Simulation summary

Compound & Symmetry & System & experimental value & Functional & Remark & Result \\
\hline
rhombohedral InB3P2Sb2 & R3m, No. 160 & tin-for-indium substitution (Sn_In), on 1 of 4 sublattice sites & - & PET-OMat-S+D3(BJ) (machine-learned potential) & - & ΔE_sub 0.25 eV \\
triclinic BiSb3SeTe5 & P1, No. 1 & - & - & PBE+D3(BJ) & - & volume 31.0 Å^3/atom \\
NiSi2 & Fm-3m & (111) surface, 6.3 Å film & NiSi2 (Fm-3m): work function = 5.03 eV & DFT-r2SCAN & - & work function 4.63 eV \\
monoclinic Zn2Ge2As3P & C2, No. 5 & - & - & BLYP & - & volume 24.6 Å^3/atom \\
monoclinic SnGe3Si2N8 & Pm, No. 6 & - & - & DFT-PBE & - & lattice parameter a 8.066 angstrom; lattice parameter b 3.106 angstrom; lattice constant c 8.153 angstrom \\
tetragonal lanthanum silver oxysulfide (100) & P4/nmm, No. 129 & thickness t = 16.4 Å & - & HSE06+D3(BJ)-ATM & - & ionization potential (IP) 4.51 eV \\
PtS & P42/mmc & (101) surface, 9.2 Å film & - & DFT-PBE & - & surface formation energy 0.77 J/m^2 \\
tetragonal Rb4HCl3 (110) & P4/mmm, No. 123 & thickness t = 12.9 Å & - & DFT-PBE & - & computed Eg 3.11 eV \\
orthorhombic Ga2AlAs3 (gallium aluminum arsenide) & Imm2, No. 44 & tin-for-arsenic substitution (Sn_As) (next to 1 Al and 3 Ga), doped at 1 in 15, biaxially strained by +0.75% in the (001) plane & - & DFT-PBEsol & - & ΔE_sub 1.68 eV \\
AuPt & - & (110) film, about 8 Å thick, with Li for the outermost Au & - & DFT-PBE & - & computed Eg 0.00 eV \\
orthorhombic ScVTa2O8 (scandium vanadium tantalum oxide) & Imm2, No. 44 & - & - & RPBE & - & computed Eg 0.00 eV \\
rhombohedral BiSbSeTe2 & R3m, No. 160 & sheet, 2L & - & DFT-HSE06 & doubtful & ionization potential (IP) 5.20 eV \\
orthorhombic aluminum oxychloride & Pmmn, No. 59 & sheet, 3L & - & optB86b-vdW & - & CBM depth below vacuum 2.01 eV \\
orthorhombic ThTiB4 (thorium titanium boride) & Cmmm, No. 65 & carbon-for-boron substitution (C_B) (site 2 of 3), 12.5% C substitution & - & AM05 & - & electronic DOS in a window of about ±0.4 eV centered on the Fermi energy 0.280 states/eV per atom \\
beta-silicon nitride (0001) & P63/m, No. 176 & thickness t = 4.4 Å & Si3N4 (amorphous): electron affinity = 2.1 eV & PBE0@PBE & - & CBM depth below vacuum 3.79 eV \\
L12 Pd3Au & Pm-3m & neutral Au vacancy, 32-atom cell, Au-rich & - & PET-OMAD-S (machine-learned potential) & - & formation enthalpy 1.77 eV \\